α-cristobalite SiO2(101) with 4.9 single silanols per nm², band of the O-H stretch of OH bonded to Si (one mode per cell) at the reacting site before the step O-SiMe3* + Sn(NMe2)4 → O-Sn(NMe2)3* + SiMe3(NMe2) (earlier: SiMe3(NMe2) binds at O-H and loses NMe2 as HNMe2), 1.6 nm² cell / GGA-PBEsol (remark: not checked against measurements; rough, from few k-points) / total in-plane IR intensity per cell (both components added): 250 km/mol